Computed values

According to DD-PBE0 on HSE06 geometries, a defect pair of a substitutional Si impurity at the Hf site and an O interstitial in monoclinic HfO₂ (defect charge -1, electron spin 1/2, point symmetry ~C1) (remark: this charge is never the stable one) has a total hafnium spin population of -0.02 electrons, a total oxygen spin population of 1.00 electrons and a total silicon spin population of 0.01 electrons.